With r2SCAN with HSE06 band edges, we obtain for arsenic on the phosphorus site in As3 Ga4 P1 (P4̄3m) (optimal growth conditions for forming the defect) an energy of formation for net charge 0 with the electron chemical potential at the VBM of -0.03 eV.
Calculations on a substitutional antimony impurity at the tin site in stannite Cu₂BeSnS₄ (optimal growth conditions for forming the defect) with r2SCAN with HSE06 band edges yield an energy of formation for net charge +1 with the electron chemical potential at the VBM of 0.50 eV, an energy of formation for net charge 0 with the electron chemical potential at the VBM of 0.94 eV and an energy of formation for net charge -1 with the electron chemical potential at the VBM of 1.81 eV.